formula	space group	method	remark	result
Mo₂Ag₂O₇	P-1	r2SCAN + spin-orbit coupling	-	conductivity-to-relaxation-time ratio (undoped, most conductive direction, 900 K) 6.2e-05 ×10¹⁸ per Ω m s; undoped σ/τ along the second-best conducting axis at 900 K 3.6e-05 ×10¹⁸ per Ω m s; σ/τ (no doping, third principal direction, T = 900 K) 1.4e-05 ×10¹⁸ per Ω m s
rhombohedral Bi₂Se₃	R-3m	r2SCAN + spin-orbit coupling	The undoped crystal's own electrons and holes change the coefficient by 10 μV/K or more up to 10¹⁸ per cm³ at 300 K, up to 10¹⁹ at 600 K and up to 10²⁰ at 900 K, and the second set's often at heavier doping and lower temperature too. Those values, of which some even have their sign reversed, hang on the gap, and on giving electrons and holes the same relaxation time. r2SCAN usually makes a gap too narrow. HSE06 gives these bands a gap of 0.09 eV	intrinsic a-axis conductivity normalised by the relaxation time τ at 300 K 0.23 ×10¹⁸ per Ω m s; intrinsic a-axis conductivity normalised by the relaxation time τ at 600 K 1.3 ×10¹⁸ per Ω m s; intrinsic a-axis conductivity normalised by the relaxation time τ at 900 K 3.6 ×10¹⁸ per Ω m s; c-axis electrical conductivity per relaxation time σ/τ of the undoped material at 300 K 0.075 ×10¹⁸ per Ω m s; c-axis electrical conductivity per relaxation time σ/τ of the undoped material at 600 K 0.33 ×10¹⁸ per Ω m s; c-axis electrical conductivity per relaxation time σ/τ of the undoped material at 900 K 0.85 ×10¹⁸ per Ω m s
VCa₃N₃	Cmcm	r2SCAN + spin-orbit coupling	The undoped crystal's own electrons and holes change the coefficient by 10 μV/K or more up to 10¹⁹ per cm³ at 900 K, and the second set's often at heavier doping and lower temperature too. Those values hang on the gap, and on giving electrons and holes the same relaxation time. r2SCAN usually makes a gap too narrow. HSE06 gives these bands a gap of 1.89 eV	intrinsic a-axis conductivity normalised by the relaxation time τ at 600 K 0.00031 ×10¹⁸ per Ω m s; intrinsic a-axis conductivity normalised by the relaxation time τ at 900 K 0.012 ×10¹⁸ per Ω m s; intrinsic electrical conductivity in the b direction divided by the relaxation time at 600 K 0.00030 ×10¹⁸ per Ω m s; intrinsic electrical conductivity in the b direction divided by the relaxation time at 900 K 0.011 ×10¹⁸ per Ω m s; c-axis electrical conductivity per relaxation time σ/τ of the undoped material at 600 K 0.0017 ×10¹⁸ per Ω m s; c-axis electrical conductivity per relaxation time σ/τ of the undoped material at 900 K 0.086 ×10¹⁸ per Ω m s
AuAsS	Pca2₁	HSE06 + spin-orbit coupling	-	undoped electrical conductivity over relaxation time at 600 K 0.0024 ×10¹⁸ per Ω m s; undoped electrical conductivity over relaxation time at 900 K 0.067 ×10¹⁸ per Ω m s
Cu2InGaS4	I-4	HSE06 + spin-orbit coupling	-	undoped electrical conductivity over relaxation time at 900 K 0.00024 ×10¹⁸ per Ω m s
AgTiO₅As	C2/c	r2SCAN + spin-orbit coupling	The holes are so heavy that they may hop rather than move in bands, which the calculation assumes	undoped electrical conductivity over relaxation time at 900 K 0.00023 ×10¹⁸ per Ω m s
PtNiBa₂O₆	P-3m1	r2SCAN+U + spin-orbit coupling	The undoped crystal's own electrons and holes change the coefficient by 10 μV/K or more up to 10¹⁹ per cm³ at 900 K, and the second set's often at heavier doping and lower temperature too. Those values, of which some even have their sign reversed, hang on the gap, and on giving electrons and holes the same relaxation time. HSE06 gives these bands a gap of 2.47 eV; The holes are so heavy that they may hop rather than move in bands, which the calculation assumes	undoped electrical conductivity over relaxation time at 600 K 0.00011 ×10¹⁸ per Ω m s; undoped electrical conductivity over relaxation time at 900 K 0.0083 ×10¹⁸ per Ω m s
half-Heusler SnNiTi	-	r2SCAN + spin-orbit coupling	The undoped crystal's own electrons and holes change the coefficient by 10 μV/K or more up to 10¹⁹ per cm³ at 600 K and up to 10²⁰ at 900 K, and the second set's often at heavier doping and lower temperature too. Those values, of which some even have their sign reversed, hang on the gap, and on giving electrons and holes the same relaxation time. HSE06 gives these bands a gap of 0.60 eV	undoped electrical conductivity over relaxation time at 300 K 0.00020 ×10¹⁸ per Ω m s; undoped electrical conductivity over relaxation time at 600 K 0.10 ×10¹⁸ per Ω m s; undoped electrical conductivity over relaxation time at 900 K 0.99 ×10¹⁸ per Ω m s
AgBaP	P6₃/mmc	HSE06 + spin-orbit coupling	-	undoped electrical conductivity over relaxation time at 600 K 0.0056 ×10¹⁸ per Ω m s; undoped electrical conductivity over relaxation time at 900 K 0.12 ×10¹⁸ per Ω m s
MgBaSi	Pnma	r2SCAN + spin-orbit coupling	The undoped crystal's own electrons and holes change the coefficient by 10 μV/K or more up to 10¹⁸ per cm³ at 300 K, up to 10¹⁹ at 600 K and up to 10²⁰ at 900 K, and the second set's often at heavier doping and lower temperature too. Those values hang on the gap, and on giving electrons and holes the same relaxation time. r2SCAN usually makes a gap too narrow. HSE06 gives these bands a gap of 0.37 eV	intrinsic a-axis conductivity normalised by the relaxation time τ at 300 K 0.017 ×10¹⁸ per Ω m s; intrinsic a-axis conductivity normalised by the relaxation time τ at 600 K 0.60 ×10¹⁸ per Ω m s; intrinsic a-axis conductivity normalised by the relaxation time τ at 900 K 2.5 ×10¹⁸ per Ω m s; intrinsic electrical conductivity in the b direction divided by the relaxation time at 300 K 0.022 ×10¹⁸ per Ω m s; intrinsic electrical conductivity in the b direction divided by the relaxation time at 600 K 0.88 ×10¹⁸ per Ω m s; intrinsic electrical conductivity in the b direction divided by the relaxation time at 900 K 3.7 ×10¹⁸ per Ω m s
Cu2ZnSnTe3Se	Cm	r2SCAN + spin-orbit coupling	The undoped crystal's own electrons and holes change the coefficient by 10 μV/K or more up to 10²⁰ per cm³ at 300 K, up to 10²⁰ at 600 K and up to 10²⁰ at 900 K, and the second set's often at heavier doping and lower temperature too. Those values, of which some even have their sign reversed, hang on the overlap, and on giving electrons and holes the same relaxation time. r2SCAN can close a real gap. HSE06 gives these bands a gap of 0.27 eV	σ/τ (no doping, third principal direction, T = 300 K) 3.7 ×10¹⁸ per Ω m s; σ/τ (no doping, third principal direction, T = 600 K) 5.2 ×10¹⁸ per Ω m s; σ/τ (no doping, third principal direction, T = 900 K) 7.4 ×10¹⁸ per Ω m s
LiSi2B	P42/nmc	r2SCAN + spin-orbit coupling	-	intrinsic a-axis conductivity normalised by the relaxation time τ at 900 K 0.0034 ×10¹⁸ per Ω m s; c-axis electrical conductivity per relaxation time σ/τ of the undoped material at 900 K 0.0033 ×10¹⁸ per Ω m s